{"compound": "Nb on W's site in amorphous W4N", "system": "mean over sites", "method": "RPBE on r2SCAN geometries", "remark": "not checked against measurements; a learned potential made the glass; sites were chosen for an easy hop of the host's atom", "ΔE‡ for the hop into a neighboring W vacancy [eV]": 0.52}
{"compound": "Sb_W substitutional defect in amorphous W50Si20N30", "system": "averaged over the different sites", "method": "PBEsol on r2SCAN geometries", "remark": "not checked against measurements; a learned potential made the glass; only 1 site gave a value; sites were chosen for an easy hop of the host's atom", "ΔE‡ for the hop into a neighboring W vacancy [eV]": 0.84}